{"compound": "Mg3Zn3S5Se", "space_group": "P3m1", "system": "Sb substituting for Zn (site 1 of 3), 1 in 12", "method": "PBEsol0", "remark": "doubtful", "computed max. energy gap near EF [eV]": 1.234, "total spin moment per cell [μB]": 1}